Calculated properties

At the PBE level, Al4NiCo (No. 129) shows a computed band gap of 0.0 eV.
According to PBEsol, Ge3Sn (No. 164) (biaxially strained by -0.8% in the (0001) plane) has a volume of 25 Å³/atom.
According to PBEsol, TiSnO3 (No. 38) has a lattice constant a of 3.836 Å, a lattice constant b of 5.601 Å, a lattice constant c of 5.782 Å, a density of 5.737 g/cm³, a mean distance to the nearest neighbour of 1.926 Å and a shortest distance from Sn to its first shell of neighbours of 2.194 Å.
According to PBE, TiCoSi (P-62m) (+1% biaxial strain in the (0001) plane, other dimensions held) has a mean distance to the nearest neighbour of 2.433 Å, a shortest distance from Si to its first shell of neighbours of 2.351 Å and a longest distance from Si to its first shell of neighbours of 2.633 Å.
According to SevenNet-l3i5 (machine-learned potential), RuIrGeSi (P4mm) (-1% biaxial strain in the (001) plane) has an energy relative to the unstrained cell of 2.149 meV/atom and a mean in-plane stress, positive in tension of -2.446 GPa.
According to HSE06@PBE, nitratine (NaNO3) (R-3c) (at 3 GPa) has a computed smallest direct gap of 5.479 eV.
According to rev-vdW-DF2, WSnS4 (No. 10) (remark: doubtful) has a density of states within about 0.2 eV of the Fermi level of 0.258 states/eV per atom.
At the LAK level, W3CrO12 (P4/mmm) shows a volume of 13 Å³/atom.
At the PBE+D3 level, Al2AsSb (No. 160) shows an elastic constant C13 of 29.76 GPa, an elastic constant C33 of 121.3 GPa and an elastic constant C44 of 30.82 GPa.
At the r²SCAN+D3(BJ) level, In2SSe2 (No. 164) shows a mean electron effective mass of 0.28 m_e.
According to r²SCAN, AlTl3 (No. 123) (remark: doubtful) has a mean Fermi velocity of 8.778 10⁵ m/s.
According to MACE-MPA-0 (machine-learned potential), MoHfCN (No. 174) (remark: without LO-TO splitting) has a highest zone-center phonon frequency of 622 cm-1.